Simulation summary

| Formula | Symmetry | Case | observed | Method | Result |
|---|---|---|---|---|---|
| mercury beryllium selenide (Hg4BeSe5) | I-4 | (132) facet | - | r²SCAN | specific surface energy 0.23 J m-2 |
| yttrium scandium cadmium nitride (YSc2CdN) | P4/mmm | (210) facet | - | r²SCAN | specific surface energy 1.61 J m-2 |
| Mn4Co4Rh4SnSb3 | P4mm | neutral Co vacancy | - | r²SCAN | total magnetic moment change ΔM upon vacancy formation -2.94 Bohr magnetons |
| Cs2Ag3Cu3Ge8Si6S24 | R3 | - | - | HSE | theoretical bandgap 3.10 eV |
| silver copper aluminum oxide (AgCuAl2O4) | R-3m | (10-14) facet | - | r²SCAN+rVV10 | specific surface energy 1.26 J m-2 |
| barium copper silicide (Ba2CuSi3) | P6/mmm | - | - | r²SCAN+rVV10 | bulk modulus B 61 GPa |
| cesium aluminum thorium selenide (Cs23AlTh12Se36) | Cm | - | - | HSEsol | mean atomic volume 36.8 Å^3/atom |
| Ti2Si2AsTe | P4mm | - | - | r²SCAN | bulk modulus B 107 GPa |
| Cs4Zn3As2S2 | C2/m | - | - | HSE06+D3 | mean atomic volume 28.6 Å^3/atom |
| IrTe2 | P-3m1 | - | density = 10.3 g/cm³ (X-ray density) | r²SCAN+rVV10 | calculated density 10.17 g cm⁻³; signed distance to the hull of all other phases (positive above) 37 meV/atom; cohesive energy per atom 4.51 eV/atom; density of states at the Fermi level 0.57 per eV per atom |
| actinium silver sulfide (Ac3AgS2) | Cmcm | (101) facet | - | r²SCAN+rVV10 | specific surface energy 0.80 J m-2 |
| Cu11As | P4/mmm | (001) surface | - | r²SCAN | work function Φ 4.50 eV |
| vanadium germanide (V5Ge3) | P63/mcm | (10-10) facet | - | r²SCAN | work function Φ 4.82 eV |
| magnesium aluminum selenide (MgAl2Se4) | R-3m | - | - | r²SCAN+rVV10 | mean atomic volume 24.0 Å^3/atom |
| LiBiSe2 | P-3m1 | - | - | r²SCAN+rVV10 | Eb (hydrogenic acceptor) 7.9 meV; aB* of a hydrogen-like acceptor 19.8 Å; Eb (hydrogenic donor) 2.3 meV; hydrogenic donor radius 74.2 Å; effective static dielectric constant seen by a point charge 42.8 |
| copper hafnium tantalum oxide (Cu3HfTa3O12) | P2/c | - | - | r²SCAN | bulk modulus B 226 GPa |